crystal, symmetry, functional, average volume per atom [Å³ per atom]
Sc2Ni4Ga3, Cmce, r2SCAN, 14.2